Simulation summary

1. monoclinic Mg<sub>2</sub>Ge<sub>3</sub>ZnS<sub>6</sub> (P2/m, No. 10): r²SCAN average of the 6 shortest interatomic distances from the Ge site 2.636 Å
2. Rb2GeCl4 (C2/m): r²SCAN average of the 6 shortest interatomic distances from the Ge site 2.700 Å